{"formula": "otherwise hydrogen-covered silicon (110) face", "case": "band of the Si-H stretch of SiH bonded to three Si (3 modes per cell) at the reacting site after the step SiHCl3(g) → SiHCl2* + Cl* (at two bonded surface atoms (bare Si and bare Si)), cell area 1.3 nm²", "xc": "r2SCAN+rVV10", "remark": "the product may have lower forms", "ω_harm (intensity-weighted mean) [cm-1]": 2180, "0→1 transition wavenumber (Morse oscillator estimate) [cm-1]": 2101, "harmonic vibrational frequency upon H-to-D isotopic substitution [cm-1]": 1567}
{"formula": "amorphous SiO2 with a surface OH density of 4.1 nm⁻²", "case": "band of the O-H stretch of hydrogen-bonded OH bonded to Si (one mode per cell) at the reacting site before the step O-H* + Si(nPr)(OMe)3 → O-Si(nPr)(OMe)2* + MeOH, cell area 1.5 nm²", "xc": "r2SCAN+rVV10", "remark": "such values missed their lab check in r2SCAN+rVV10; one small patch, and a learned potential made the glass", "ν̃_harm [cm-1]": 3600, "harmonic vibrational frequency upon H-to-D isotopic substitution [cm-1]": 2622}